Computed values

BaMnCoP2, (100) film, about 8 Å thick, with Ni for the outermost Mn
functional: r²SCAN
remark: doubtful
work function Φ: 3.7 eV

In₂TeS₄ (C2/m, #12)
functional: rev-vdW-DF2
remark: doubtful: the cell and its end members may not have kept one structure
mixing enthalpy with respect to C2/m In₂Te₅ and C2/m In₂S₅: -124.8 meV per atom

MnAl6 (Cmcm)
functional: LDA
density of electronic states g(E) within roughly 0.4 eV on either side of the Fermi level: 0.335 states/eV per atom

(112̄0)-oriented TiCo₂P₂ surface (P3̄m1, #164), 5.4 Å film
functional: LDA
remark: doubtful: it includes the strain energy of another functional's geometry
E_surf: 2.5 J m⁻²

Zr₅C₄N (Immm, #71), Vac_Zr⁰ defect (site 3 of 3), 30-atom cell, from the pure elements
functional: PBEsol
formation energy E_f: 8.0 eV

(100)-oriented MoPtNi₂ surface (I4/mmm, #139), 7.5 Å film
functional: mBEEF
work function Φ: 5.0 eV

Bi₂Sb₄SeTe₈, sheet
functional: HSE06
remark: doubtful
ionization energy: 5.4 eV

La₁₄InAl (P4/mmm, #123), Oᵢ⁰ defect, 32-atom cell, from the pure elements
functional: HSE06
remark: doubtful: it includes the strain energy of another functional's geometry
formation energy E_f: -5.4 eV

Zr4NbC4 (I4/m), (001) surface, 4.7 Å film
functional: HSE06
density of electronic states g(E) within roughly 0.2 eV on either side of the Fermi level: 0.477 states/eV per atom

(110)-oriented Ta₅W₄Al surface (P4/mmm, #123), 6.9 Å film
functional: r²SCAN
average nearest-neighbor distance ⟨d_NN⟩: 2.730 Å
film thickness t from the outermost nuclear positions: 5.228 Å
smallest interatomic separation: 2.686 Å

AlPSiS (P3m1, #156), sheet, 2 layers
functional: rVV10
remark: doubtful
electron affinity (EA): 5.0 eV

Mn₃FeBC₃ (Pm, #6)
functional: PBEsol
volume: 8 Å³/atom

Ru2Rh (P-3m1), (10-10) surface, 9.3 Å film
functional: PBEsol
density of electronic states g(E) within roughly 0.2 eV on either side of the Fermi level: 1.423 states/eV per atom

β-As2Te3 (R-3m), Nb substituting for Te (6-fold site), 1 in 21
functional: rMS-RPBEl
remark: doubtful: it includes the strain energy of another functional's geometry
substitutional energy: 1.2 eV

MoVSe₄ (P3̄m1, #164), In_V defect, 1 in 6
functional: r2SCAN+D3(BJ)
density of electronic states g(E) within roughly 0.4 eV on either side of the Fermi level: 0.253 states/eV per atom
spin polarisation in the vicinity of the Fermi level: 27.92 %
net spin magnetization integrated over the cell: 4.604 μB
largest atomic spin magnetic moment: 1.119 μB

Cs2WClBr5 (I4mm), K substituting for Cs, 1 in 8
functional: HISS
remark: doubtful: it relaxed to a cell whose proportions differ from the given one's by over 8%
density of electronic states g(E) within roughly 0.4 eV on either side of the Fermi level: 0.007 states/eV per atom

(110)-oriented NbPdSi surface (Pnma, #62), 6.5 Å film
functional: HSE06
remark: doubtful: it includes the strain energy of another functional's geometry
E_surf: 2.4 J m⁻²

(101̄0)-oriented Ti₂RuAl₃ surface (P6₃/mmc, #194), 4.4 Å film
functional: r²SCAN
work function Φ: 3.8 eV

La2RuZn3 (R-3m)
functional: r²SCAN
density of electronic states g(E) within roughly 0.4 eV on either side of the Fermi level: 0.732 states/eV per atom

Zn₂SnS₄ (P4̄2m, #111)
functional: HSEsol
median energy of optical excitations: 7.001 eV

MgPSe₃, Si_P defect in a sheet, 12.5% Si
functional: r²SCAN
remark: doubtful
work function Φ: 6.4 eV

moganite (silica) (C2/c, #15), Br_O defect (site 1 of 3), 1 in 24
functional: DD-RSH-CAM
calculated E_gap (HOMO-LUMO): 5.218 eV
net spin magnetization integrated over the cell: 1 μB
largest atomic spin magnetic moment: 0.138 μB

Nb3GaC (Cmcm), neutral Ga vacancy, 30-atom cell
functional: HSE06
density of electronic states g(E) within roughly 0.4 eV on either side of the Fermi level: 0.400 states/eV per atom

rock-salt lutetium monoselenide
functional: LDA
density of electronic states g(E) within roughly 0.4 eV on either side of the Fermi level: 0.455 states/eV per atom